Simulation summary

compound; symmetry; system; method; result
GaAlO3; No. 161; -2% equibiaxial strain in (0001); GGA-PBE; average volume per atom 9 Å³ per atom
ordered InP0.5As0.5; No. 115; -; RPBE; softest optical mode frequency at q = 0 (negative if unstable) 55.59 cm-1
CoPt3Ni2; No. 12; -1.5% equibiaxial strain in (001); EAM (force field); "E_strain 4.135 meV/atom; mean biaxial stress (tension positive) -3.514 GPa"
TiWC; No. 156; -; GGA-PBEsol; softest optical mode frequency at q = 0 (negative if unstable) 185.9 cm-1